Calculated properties

r2SCAN+rVV10 run on InSbTe3 (#160) finished: average electron effective mass = 0.21 mₑ
r2SCAN+U run on UK2Cl6 (#2) finished: average QTAIM charge of K = 0.88 e, average QTAIM charge of U = 2.44 e, average QTAIM charge of Cl = -0.70 e
DFT-r2SCAN run on AsPS3 (Ima2) finished: band gap E_g neglecting spin-orbit coupling (r2SCAN) = 1.83 eV
r2SCAN+U run on Ti4FeSr5O15 (#12) finished: average QTAIM charge of Sr = 1.63 e, average QTAIM charge of Fe = 1.99 e, average QTAIM charge of Ti = 2.37 e, average QTAIM charge of O = -1.31 e
r2SCAN+U+rVV10 run on NiCuI4 (#5) finished: ρλ product along the least favorable axis = 38.3 ×10⁻¹⁶ Ω m², current spin polarization = 68 %
DFT-r2SCAN run on BaZnOSe (Cmcm) finished: stiffness matrix element C11 = 121 GPa, stiffness matrix element C12 = 49.6 GPa, stiffness matrix element C13 = 16.9 GPa, stiffness matrix element C22 = 84.5 GPa, stiffness matrix element C23 = 27.7 GPa, stiffness matrix element C33 = 138 GPa
r2SCAN+rVV10 run on HgNaSb (#186) finished: fraction of incident sunlight absorbed by an opaque specimen = 52 %, daylight transmittance of a 10 nm film = 18 %, bandwidth of hyperbolic dispersion = 0.00 eV, mean imaginary dielectric constant ε₂ due to interband transitions at wavelengths of 800 to 2500 nm = 9.5
DFT-r2SCAN run on InAg3 (#12) finished: colour parameter L* = 90, colour parameter a* = 0.00, b* coordinate in CIELAB colour space = 2, chroma in the CIE L*a*b* colour space = 2
r2SCAN shifted to the HSE06 gap run on BeNaF3 (#15) finished: lowest photon energy with direct absorption coefficient α_dir ≥ 1 μm⁻¹ = 9.68 eV, calculated energy difference ΔE (absorption onset minus band gap) = 0.14 eV, lowest photon energy with direct absorption coefficient α_dir ≥ 10 μm⁻¹ = 10.59 eV, α at 589 nm (direct transitions only) = 0.00 per μm, ideal solar cell efficiency for a 0.5 μm thick absorber with direct absorption only = 0.0 %
DFT-r2SCAN run on WTi (#57) finished: average QTAIM charge of Ti = 0.87 e, average QTAIM charge of W = -0.87 e
r2SCAN shifted to the HSE06 gap + spin-orbit coupling run on MgPb2Br6 (#12) finished: lowest photon energy with direct absorption coefficient α_dir ≥ 1 μm⁻¹ = 3.37 eV, calculated energy difference ΔE (absorption onset minus band gap) = 0.12 eV, lowest photon energy with direct absorption coefficient α_dir ≥ 10 μm⁻¹ = 3.76 eV, α at 589 nm (direct transitions only) = 0.00 per μm, ideal solar cell efficiency for a 0.5 μm thick absorber with direct absorption only = 1.7 %
DFT-r2SCAN run on Co3Th3Sb4 (#220) finished: volume dependence of the magnetic moment, ∂ln m/∂ln V = 3.16, bulk modulus = 95.2 GPa